{"formula": "monoclinic Dy2O3", "sg": "C2/m", "xc": "r2SCAN", "density [g/cc]": 9.04, "decomposition energy (negative if stable) [meV/atom]": 29, "experimental value": "Dy2O3 (Ia-3): density = 8.16 g/cm³"}